First-principles data

With HSE, we obtain for Mn4(P4O13)(PO4)(P2O7) in P-1 a largest sphere-integrated Mn moment magnitude of 3.33 μ_B.
With HSE, we obtain for ZnMn2O4 in Fddd a largest sphere-integrated Mn moment magnitude of 3.33 μ_B.
With HSE, we obtain for ZnNi2WO6 in R3 a largest sphere-integrated Ni moment magnitude of 1.70 μ_B.
Calculations on BaAcFeO4 in I4mm with HSE yield a largest sphere-integrated Fe moment magnitude of 3.96 μ_B and a largest sphere-integrated O moment magnitude of 0.12 μ_B.
With HSE, we obtain for CrF3·9H2O in R3 a largest sphere-integrated Cr moment magnitude of 2.45 μ_B.
With HSE, we obtain for CdMn3I8 in R-3m a largest sphere-integrated Mn moment magnitude of 4.63 μ_B.
With HSE, we obtain for CuZrTiS4 in Imma a largest sphere-integrated Ti moment magnitude of 0.76 μ_B.
Calculations on Zn2Co3O8 in P-1 with HSE yield a largest sphere-integrated Co moment magnitude of 1.03 μ_B and a largest sphere-integrated O moment magnitude of 0.12 μ_B.
Calculations on NaCrVO5 in C2/c with HSE yield a largest sphere-integrated Cr moment magnitude of 1.74 μ_B and a largest sphere-integrated O moment magnitude of 0.21 μ_B.
With HSE, we obtain for Ba2CuF6 in C2/m a largest sphere-integrated Cu moment magnitude of 0.82 μ_B.
Calculations on ZnCoPuO6 in P-31c with HSE yield a largest sphere-integrated Pu moment magnitude of 1.38 μ_B and a largest sphere-integrated O moment magnitude of 0.10 μ_B.
Calculations on YAm3Ti4O12 in P1 with HSE yield a largest sphere-integrated Am moment magnitude of 5.97 μ_B and a largest sphere-integrated Ti moment magnitude of 0.62 μ_B.